Simulation summary

Task: estimate the DFT (r2SCAN) result for Sn<sub>5</sub>Pd<sub>2</sub>La<sub>4</sub> (No. 12).
Answer: unscreened Drude plasma energy 2.81 eV, minimum Drude plasma frequency over polarization directions 1.75 eV, lowest plasmon energy 12.55 eV, fraction of incident sunlight absorbed by an opaque specimen 48 %, T<sub>vis</sub> of a 10 nm film 26 % and spectral width of the indefinite-permittivity range 0.00 eV

Task: estimate the DFT (r2SCAN) result for Zn<sub>2</sub>ScGe<sub>2</sub> (No. 63).
Answer: unscreened Drude plasma energy 5.12 eV, minimum Drude plasma frequency over polarization directions 4.13 eV, lowest plasmon energy 16.13 eV, Q<sub>LSP</sub> (−ε′/ε″) at 633 nm 0.08, fraction of incident sunlight absorbed by an opaque specimen 35 % and T<sub>vis</sub> of a 10 nm film 14 %